Compound  Case  Method  Remark  ¹⁷O QCC (C_Q) [MHz]
amorphous In-Ga-O with In:Ga = 1:2  O atom (bonded to 2 In and 1 Ga; 2.80 Å from the defect) at interstitial H (charge -1; as H on metal; nearest metals Ga at 1.5 Å, Ga at 2.8 Å, Ga at 3.0 Å, Ga at 3.3 Å and In at 3.4 Å)  HSE06 on r2SCAN geometries  such values missed their lab check; a learned potential made the glass; usually not the lowest form at this charge  5.70